DFT results

crystal; symmetry; case; functional; remark; quadrupole coupling eQVzz/h of ⁶⁹Ga [MHz]; field-gradient asymmetry η; net spin on the atom (in its Voronoi cell) [electrons]; net p spin on the atom (in its PAW sphere) [electrons]; net d spin on the atom (in its PAW sphere) [electrons]
wurtzite gallium(III) nitride; P63mc, No. 186; P–P complex (P_{N}–P_{N}), charge +1, spin 1/2, about Cs symmetry, nucleus: Ga with 4 N at 1.93 to 1.95 Å, 5.04 Å from the atom with the most spin, mean of 2 alike; hybrid DFT (HSE06); this charge is never the stable one; -5.55; 0.80; 0.004; 0.003; 0.002